DFT (r2SCAN) predicts that the (11-20) surface of HfSn2 (space group P6222) has a surface energy σ of 1.2 J/m^2.
DFT (r2SCAN) predicts that the (105) surface of Sr3Au4Ga4 (space group Immm) has a surface energy σ of 0.8 J/m^2.
r2SCAN+rVV10 gives the Ba₂MgAl₇ (112) surface (space group P-4m2) a surface energy σ of 0.9 J/m^2.
DFT (r2SCAN) gives the C14 FeBe₂ (10-10) surface (space group P6₃/mmc) a surface energy σ of 3.0 J/m^2.
DFT (r2SCAN) predicts that the (001) surface of Ir2Pd (space group Immm) has a surface energy σ of 2.2 J/m^2.
DFT (r2SCAN) gives the Ba₃La₄O₉ (22-1) surface (space group Cc) a surface energy σ of 0.8 J/m^2.
DFT (r2SCAN) predicts that the NiSnP (001) surface (space group Pbca) (non-spin-polarized) has a surface energy σ of 0.8 J/m^2.
DFT (r2SCAN) predicts that the zinc-blende MgTe (211) surface has a surface energy σ of 0.5 J/m^2.
r2SCAN+D4 gives the (110) surface of SiTe (space group Pnma) a surface energy σ of 0.2 J/m^2.
r2SCAN+rVV10 predicts that the Mg₂In₂Te₅ (40-3) surface (space group C2) has a surface energy σ of 0.4 J/m^2.
r2SCAN+rVV10 predicts that the ScSe₃ (10-2) surface (space group P2₁/m) has a surface energy σ of 0.3 J/m^2.
DFT (r2SCAN) predicts that the ThNi₂Si₂ (001) surface (space group I4/mmm) (non-spin-polarized) has a surface energy σ of 1.9 J/m^2.
DFT (r2SCAN) predicts that the (011) surface of BaAg2GeTe4 (space group I222) (remark: perhaps lowered by a distortion) has a surface energy σ of 0.3 J/m^2.
DFT (r2SCAN) gives the (110) surface of Ta2N3 (space group Ia-3) a surface energy σ of 1.2 J/m^2.
DFT (r2SCAN) gives the Sc₅Si₄ (221) surface (space group P4₁2₁2) a surface energy σ of 1.5 J/m^2.
r2SCAN+rVV10 predicts that the Cs₄BaI₆ (11-20) surface (space group R-3c) has a surface energy σ of 0.1 J/m^2.